Calculated properties

B at the Σ5 (001) twist grain boundary in fcc Cu, most stable interstitial site, one solute atom per 0.64 nm²; r²SCAN (remark: this method missed its lab check); impurity segregation energy, bulk Cu interstitial site as zero (negative = exothermic segregation) -1.58 eV
hydrogen at the coincidence-lattice interface of copper (111) with the nitrogen-terminated (0001) face of WC-type TaN, 1 solute per 0.66 nm², 4:3 surface unit cell match, twist angle 30°, TaN strain -0.6% and -0.6%; r²SCAN (remark: not checked against measurements; an idealized interface, with no sites tried inside the TaN); ΔE_seg for the lowest-energy segregation site, bulk Cu interstitial reference (negative = attractive) -0.56 eV